Computed values

| crystal | space group | case | method | remark | result |
|---|---|---|---|---|---|
| orthorhombic W-Ir-Co compound WIr2Co | Amm2, orthorhombic | neutral W-site vacancy (V(W)) (site 2 of 2), 32-atom host supercell | PBEsol | - | density of states within about 0.4 eV of the Fermi energy 0.791 states/eV per atom; spin polarization ratio near the Fermi energy 1.12 %; maximum local spin moment 0.418 μ_B |
| rhombohedral ZnWF6 (zinc tungsten fluoride) | R-3, rhombohedral | neutral W-site vacancy (V(W)), vs. pure elements, 32 atoms/cell | r2SCAN | doubtful | defect formation energy 1.50 eV |
| trigonal Ti-Ta-Ru-Al compound TiTa2Ru6Al3 | P-3m1, trigonal | - | PET-OMat-S (machine-learned potential) | - | C44 107.7 GPa; ν_VRH 0.291 |
| rhombohedral MnNi3Te3Se | R3m, rhombohedral | - | PBEsol | - | volumetric mass density 6.923 g/cm³; average nearest-neighbor distance 2.338 Å; a 7.762 Å; lattice constant c 9.555 Å; mean separation ⟨d⟩ between selenium and its 4 closest neighbors 2.278 Å; mean separation ⟨d⟩ between tellurium and its 4 closest neighbors 2.451 Å |
| Nb3B2 | P4/mbm | Br substituting for B, 1 in 12 | r2SCAN+D3(BJ) | - | density of states within about 0.4 eV of the Fermi energy 0.301 states/eV per atom |
| orthorhombic Lu2ZrO5 (lutetium zirconium oxide) | Cmcm, orthorhombic | (110) slab, 7.6 Å thick film | PBEsol | - | CBM depth below vacuum 1.97 eV |
| orthorhombic Ca4AgCuN2 (calcium silver copper nitride) | Amm2, orthorhombic | (110) slab, 7.1 Å thick film | N12 | - | workfunction 3.13 eV |
| cubic Hf-Ir-Cu compound HfIrCu4 | F-43m, cubic | neutral Cu-site vacancy (V(Cu)), 24-atom host supercell | r2SCAN+SOC | - | density of states within about 0.4 eV of the Fermi energy 0.604 states/eV per atom |